Simulation summary

r2SCAN+rVV10 run on TiTaCS2 (space group P3m1) finished: magnetic moment = 0.00 μB/atom
r²SCAN run on LaRh2Ga (space group P63/mmc) finished: magnetic moment = 0.00 μB/atom
r²SCAN run on TiV2Ni4Pd3 (space group Cm) finished: magnetic moment = 0.00 μB/atom
PBE run on In2ZrBr6 (space group P4/mnc) finished: magnetic moment = 0.00 μB/atom
r2SCAN+U run on Pb2FeVO6 (space group P4/mmm) finished: magnetic moment = 0.00 μB/atom
r2SCAN+rVV10 run on TeS5 (space group C2) finished: magnetic moment = 0.00 μB/atom
PBE run on SmNiO3 (space group Pnma) (remark: 4f moments left out) finished: magnetic moment = 0.19 μB/atom
r2SCAN+rVV10 run on BiCrCl6 (space group P-31c) finished: magnetic moment = 0.00 μB/atom
r²SCAN run on CrSi2P2Br2 (space group Cm) finished: magnetic moment = 0.00 μB/atom
r2SCAN0 run on ordered K0.5Li0.5F (space group I-42d) finished: magnetic moment = 0.00 μB/atom
r2SCAN+D4 run on P2S16 (space group Cm) finished: magnetic moment = 0.00 μB/atom
HSE06 run on K2GeF6 (space group Fm-3m) finished: magnetic moment = 0.00 μB/atom
r²SCAN run on K2RuSe2 (space group Immm) finished: magnetic moment = 0.00 μB/atom
r²SCAN run on CaLa2ZrO6 (space group R3) finished: magnetic moment = 0.00 μB/atom
r2SCAN+rVV10 run on MnRhGe (space group Pnma) finished: magnetic moment = 1.30 μB/atom
r²SCAN run on CoTcO3 (space group R3c) finished: magnetic moment = 0.00 μB/atom